DFT results

a-InGaZnO4 obtained at a quenching rate of 270 K ps⁻¹, Zn atom (bonded to 4 O; to 5 O without the defect; 2.35 Å from the defect) at an O vacancy (charge 0; the missing O was bonded to 1 In and 3 Zn; nearest metals In at 1.4 Å, Zn at 1.7 Å, Zn at 2.1 Å, Zn at 2.4 Å and Ga at 3.7 Å); r2SCAN (remark: not checked against measurements; a learned potential made the glass; with the core hole its sign may differ); initial-state chemical shift of the Zn 1s binding energy from its mean in the defect-free film: 0.41 eV; initial-state zinc 1s core-electron binding energy minus that of the same atom without the defect: 0.79 eV